Calculated properties

Crystal; Symmetry; Theory; Remark; Result
monoclinic La6GeAs5; C2/m, #12; r2SCAN+rVV10; -; E_form -1.63 eV atom⁻¹
monoclinic Sm(OH)2Br; P2_1/m, #11; r2SCAN+rVV10; 4f levels left out; calculated direct gap E_g^dir 4.61 eV
rhombohedral Th2Zn17; R-3m, #166; DFT (r2SCAN); -; calculated band gap 0.00 eV
monoclinic TiCl4·5H2O; C2/c, #15; r2SCAN+rVV10; -; E_form -1.32 eV atom⁻¹
triclinic C7H8Cl3N4ORe; P-1, #2; r2SCAN+rVV10; -; "pressure derivative of the band gap -44.6 meV/GPa; calculated bandgap volume deformation potential α_V 0.61 eV; calculated change in the smallest direct energy gap per unit volumetric strain 0.57 eV; B 13.7 GPa"
tetragonal LiCa2CuN2; P4_2/mnm, #136; DFT (r2SCAN); -; "electron occupation of the 3d subshell per copper atom 9.5; DOS-weighted average of E − E_VBM over occupied Cu 3d states -2.47 eV; electron occupation of the 2p subshell per nitrogen atom 4.8; DOS-weighted average of E − E_VBM over occupied N 2p states -1.92 eV"
monoclinic Ba2Ag(PO4)2; C2/m, #12; hybrid DFT (HSE06); -; calculated direct gap E_g^dir 2.29 eV
orthorhombic CrNiSi; Pnma, #62; DFT (r2SCAN); -; "average Bader charge of Cr 0.85 e; average Bader charge of Ni -0.71 e; average Bader charge of Si -0.14 e"